BaMgS2 in Pnma, no. 62 / PBEsol+D3(BJ) (remark: doubtful: it includes the strain energy of another functional's geometry) / formation energy: -1.90 eV per atom
GaAl5As4Sb2 in P2, no. 3 / LDA (remark: doubtful: it includes the strain energy of another functional's geometry) / formation energy: -0.32 eV per atom
LaPdGaAl in R3m, no. 160 / OFR2 (remark: doubtful: it includes the strain energy of another functional's geometry) / formation energy: -0.74 eV per atom
WMo2Al in P42/mmc / vdW-DF2 / formation energy: -0.17 eV per atom
Mg2MnI6 in P-31m, sheet, 1 layer / r²SCAN+rVV10 / formation energy: -1.30 eV per atom
SnGe4C in I-4m2, no. 119 / r²SCAN+SOC (remark: doubtful: it includes the strain energy of another functional's geometry) / formation energy: 0.51 eV per atom
Be8Se5O3 in Cm, no. 8 / MS2 / formation energy: -1.36 eV per atom
Ga4S3Te3 in Cm, no. 8 / rVV10 / formation energy: -0.37 eV per atom
Y4Bi3PS4 in I-42m / LDA (remark: doubtful: it includes the strain energy of another functional's geometry) / formation energy: -1.43 eV per atom
Sr2Sb2O7 in Cmcm, no. 63 / MACE-MPA-0 (machine-learned potential) / formation energy: -2.19 eV per atom
ScNiGa2 in Cmcm, no. 63 / BEEF-vdW (remark: doubtful: it includes the strain energy of another functional's geometry) / formation energy: -0.61 eV per atom
In3Ga2N5 in R3m, no. 160 / PBEsol / formation energy: -0.15 eV per atom
HfTa2Rh3Zn6 in Cmm2, no. 35 / vdW-DF-cx (remark: doubtful: it includes the strain energy of another functional's geometry) / formation energy: -0.30 eV per atom
Sn3Te2S2 in C2/m / vdW-DF3-opt1 (remark: doubtful: it includes the strain energy of another functional's geometry) / formation energy: -0.37 eV per atom
Ca4Pt3 in R-3m, no. 166 / WC (remark: doubtful: it includes the strain energy of another functional's geometry) / formation energy: -0.80 eV per atom
MgZrAg in P4/nmm, no. 129 / optB88-vdW (remark: doubtful: it includes the strain energy of another functional's geometry) / formation energy: -0.16 eV per atom